{"compound": "molybdenum disilicide", "space_group": "P6222", "system": "C40 structure, (0001)[01-10] shear, all other stress components relaxed", "method": "RPBE", "remark": "treated as a metal, though r2SCAN gives it a small gap", "τ_true at shear strain γ = 21% [GPa]": 23.5, "τ_true at shear strain γ = 24.5% [GPa]": 22.8}
{"compound": "AlAs", "space_group": "F-43m", "system": "under a constant hydrostatic tension of 2 GPa, in shear on (111) along [11-2], other stresses relaxed, stress and strain counted from the hydrostatic state", "method": "RPBE", "τ_true at shear strain γ = 42% [GPa]": 5.97, "τ_true at shear strain γ = 45.5% [GPa]": 5.83}
{"compound": "Mo2C", "space_group": "Pbcn", "system": "ζ-Fe2N-type structure, axes a < c < b, in shear on (010) along [001], other stresses relaxed", "method": "GGA-PBEsol", "τ_true at shear strain γ = 20.1% [GPa]": 20.5}
{"compound": "cobalt", "space_group": "P63/mmc", "system": "under (10-10)[0001] shear, all other stress components relaxed", "method": "GGA-PBEsol", "τ_true at shear strain γ = 1.4% [GPa]": 1.58, "τ_true at shear strain γ = 3.5% [GPa]": 3.89, "τ_true at shear strain γ = 7% [GPa]": 7.21, "τ_true at shear strain γ = 8.8% [GPa]": 8.31, "τ_true at shear strain γ = 9.7% [GPa]": 8.46, "τ_true at shear strain γ = 10.5% [GPa]": 8.36}
{"compound": "AlMo3", "space_group": "Pm-3n", "system": "Cr3Si structure, sheared on the (001) plane in the [010] direction, all other stresses zero", "method": "GGA-PBEsol", "τ_true at shear strain γ = 1.4% [GPa]": 1.56, "τ_true at shear strain γ = 3.5% [GPa]": 3.89, "τ_true at shear strain γ = 7% [GPa]": 7.69, "τ_true at shear strain γ = 10.5% [GPa]": 11.3, "τ_true at shear strain γ = 14% [GPa]": 14.6, "τ_true at shear strain γ = 17.5% [GPa]": 17.5}
{"compound": "tungsten diselenide", "space_group": "P63/mmc", "system": "2H, (10-10)[-12-10] shear, all other stress components relaxed", "method": "optB88-vdW", "τ_true at shear strain γ = 21% [GPa]": 8.94, "τ_true at shear strain γ = 24.5% [GPa]": 8.70}
{"compound": "Sn4Ni3", "space_group": "C2/m", "system": "Ni3Sn4-type structure, axes b < c < a, β = 105°, in shear on (100) along [010], other stresses relaxed", "method": "GGA-PBEsol", "τ_true at shear strain γ = 21% [GPa]": 9.19, "τ_true at shear strain γ = 24.5% [GPa]": 9.51, "τ_true at shear strain γ = 25.4% [GPa]": 9.48, "τ_true at shear strain γ = 26.2% [GPa]": 9.12, "τ_true at shear strain γ = 28% [GPa]": 5.33}
{"compound": "ruthenium monosilicide", "space_group": "Pm-3m", "system": "under (123)[11-1] shear, all other stress components relaxed", "method": "GGA-PBEsol", "remark": "past the first instability in r2SCAN", "τ_true at shear strain γ = 14% [GPa]": 16.3, "τ_true at shear strain γ = 17.5% [GPa]": 18.2, "τ_true at shear strain γ = 21% [GPa]": 19.2, "τ_true at shear strain γ = 24.5% [GPa]": 19.3, "τ_true at shear strain γ = 28% [GPa]": 18.6}
{"compound": "silicon dioxide", "space_group": "P41212", "system": "tetragonal α-cristobalite, [100] shear on (010) planes, relaxed in all other stresses", "method": "r²SCAN", "remark": "past the peak, where the crystal may have given way; past the first instability in r2SCAN", "τ_true at shear strain γ = 56.9% [GPa]": 13.2}
{"compound": "ruthenium metal", "space_group": "Fm-3m", "system": "under (110)[1-10] shear, all other stress components relaxed", "method": "GGA-PBEsol", "remark": "past the first instability in r2SCAN", "τ_true at shear strain γ = 29.8% [GPa]": 28.5, "τ_true at shear strain γ = 31.5% [GPa]": 25.2}
{"compound": "TiO2", "space_group": "I41/amd", "system": "anatase structure, in shear on (011) along [100], other stresses relaxed", "method": "RPBE", "τ_true at shear strain γ = 1.4% [GPa]": 0.81, "τ_true at shear strain γ = 3.5% [GPa]": 2.02, "τ_true at shear strain γ = 7% [GPa]": 4.03, "τ_true at shear strain γ = 10.5% [GPa]": 6.03, "τ_true at shear strain γ = 14% [GPa]": 7.88, "τ_true at shear strain γ = 15.8% [GPa]": 8.72}
{"compound": "scandium mononitride", "space_group": "Fm-3m", "system": "under (111)[11-2] shear, all other stress components relaxed", "method": "GGA-PBEsol", "τ_true at shear strain γ = 1.4% [GPa]": 2.31, "τ_true at shear strain γ = 3.5% [GPa]": 5.81, "τ_true at shear strain γ = 7% [GPa]": 11.6}
{"compound": "aluminum nitride", "space_group": "F-43m", "system": "under (111)[11-2] shear, all other stress components relaxed", "method": "r²SCAN", "τ_true at shear strain γ = 21% [GPa]": 10.6, "τ_true at shear strain γ = 24.5% [GPa]": 11.3, "τ_true at shear strain γ = 28% [GPa]": 12.1, "τ_true at shear strain γ = 31.5% [GPa]": 12.7, "τ_true at shear strain γ = 35% [GPa]": 13.2, "τ_true at shear strain γ = 38.5% [GPa]": 13.0}
{"compound": "Ni3Al", "space_group": "Pm-3m", "system": "L12 structure, in shear on (111) along [11-2], other stresses relaxed", "method": "GGA-PBEsol", "remark": "past the first instability in PBEsol", "τ_true at shear strain γ = 14% [GPa]": 4.14, "τ_true at shear strain γ = 17.5% [GPa]": 4.24, "τ_true at shear strain γ = 21% [GPa]": 4.18, "τ_true at shear strain γ = 24.5% [GPa]": 3.86}
{"compound": "indium(III) phosphide", "space_group": "P63mc", "system": "wurtzite, (10-10)[-12-10] shear, all other stress components relaxed", "method": "GGA-PBEsol", "τ_true at shear strain γ = 21% [GPa]": 4.92, "τ_true at shear strain γ = 24.5% [GPa]": 5.10, "τ_true at shear strain γ = 28% [GPa]": 5.05, "τ_true at shear strain γ = 31.5% [GPa]": 4.68}
{"compound": "cobalt aluminide", "space_group": "Pm-3m", "system": "under (123)[-1-11] shear, all other stress components relaxed", "method": "GGA-PBEsol", "τ_true at shear strain γ = 21% [GPa]": 11.0, "τ_true at shear strain γ = 24.5% [GPa]": 11.5, "τ_true at shear strain γ = 28% [GPa]": 12.1, "τ_true at shear strain γ = 31.5% [GPa]": 12.6, "τ_true at shear strain γ = 35% [GPa]": 12.6, "τ_true at shear strain γ = 38.5% [GPa]": 12.6}
{"compound": "hafnium monocarbide", "space_group": "Fm-3m", "system": "under (001)[110] shear, all other stress components relaxed", "method": "r²SCAN", "τ_true at shear strain γ = 21% [GPa]": 31.1, "τ_true at shear strain γ = 24.5% [GPa]": 32.5, "τ_true at shear strain γ = 28% [GPa]": 32.3, "τ_true at shear strain γ = 31.5% [GPa]": 30.9}
{"compound": "silicon", "space_group": "P63/mmc", "system": "hexagonal-diamond structure, in shear on (0001) along [1-100], other stresses relaxed", "method": "GGA-PBEsol", "τ_true at shear strain γ = 21% [GPa]": 7.56, "τ_true at shear strain γ = 24.5% [GPa]": 7.70, "τ_true at shear strain γ = 28% [GPa]": 7.42}
{"compound": "TiAl", "space_group": "P4/mmm", "system": "L10 structure, in shear on (111) along [11-2], other stresses relaxed", "method": "r²SCAN", "remark": "run without spin, though a magnetic state lies lower at the highest stress", "τ_true at shear strain γ = 1.4% [GPa]": 0.80, "τ_true at shear strain γ = 3.5% [GPa]": 1.89, "τ_true at shear strain γ = 7% [GPa]": 3.22, "τ_true at shear strain γ = 10.5% [GPa]": 4.20}
{"compound": "HfSi2", "space_group": "Cmcm", "system": "C49 structure, axes c < a < b, in shear on (100) along [001], other stresses relaxed", "method": "RPBE", "τ_true at shear strain γ = 1.4% [GPa]": 1.62, "τ_true at shear strain γ = 3.5% [GPa]": 4.00, "τ_true at shear strain γ = 7% [GPa]": 7.74, "τ_true at shear strain γ = 10.5% [GPa]": 11.0}
{"compound": "Nb", "space_group": "Im-3m", "system": "in shear on (112) along [11-1], other stresses relaxed", "method": "RPBE", "τ_true at shear strain γ = 21% [GPa]": 8.18, "τ_true at shear strain γ = 24.5% [GPa]": 9.59, "τ_true at shear strain γ = 28% [GPa]": 10.9}
{"compound": "stannic oxide", "space_group": "P42/mnm", "system": "rutile-type, [001] shear of (110) planes, otherwise stress-free", "method": "GGA-PBEsol", "τ_true at shear strain γ = 1.4% [GPa]": 1.25, "τ_true at shear strain γ = 3.5% [GPa]": 3.12, "τ_true at shear strain γ = 7% [GPa]": 6.18, "τ_true at shear strain γ = 10.5% [GPa]": 9.13, "τ_true at shear strain γ = 14% [GPa]": 11.9, "τ_true at shear strain γ = 17.5% [GPa]": 14.3}
{"compound": "tantalum trialuminide", "space_group": "I4/mmm", "system": "D0₂₂ structure, (001)[010] shear at a constant hydrostatic pressure of 8 GPa, other stresses relaxed, stress and strain measured from the pressurized state", "method": "RPBE", "τ_true at shear strain γ = 1.4% [GPa]": 1.68, "τ_true at shear strain γ = 3.5% [GPa]": 4.17, "τ_true at shear strain γ = 7% [GPa]": 8.11, "τ_true at shear strain γ = 10.5% [GPa]": 11.7, "τ_true at shear strain γ = 14% [GPa]": 14.6, "τ_true at shear strain γ = 17.5% [GPa]": 16.8}
{"compound": "Ge", "space_group": "Fd-3m", "system": "ordered alloy with B on 1 of 16 Ge sites, neutral Ge15B cell of symmetry F-43m, in shear on (111) along [11-2], other stresses relaxed", "method": "r²SCAN", "τ_true at shear strain γ = 21% [GPa]": 6.60, "τ_true at shear strain γ = 24.5% [GPa]": 6.86, "τ_true at shear strain γ = 26% [GPa]": 6.88, "τ_true at shear strain γ = 28% [GPa]": 6.85, "τ_true at shear strain γ = 31.5% [GPa]": 6.79, "τ_true at shear strain γ = 35% [GPa]": 6.61}